First-principles data

crystal & method & remark & mixing enthalpy (reference states: Pd and Cu, both in space group Fm-3m) [meV/atom] \\
\hline
L10 PdCu & WC & doubtful: it includes the strain energy of another functional's geometry & -111.3 \\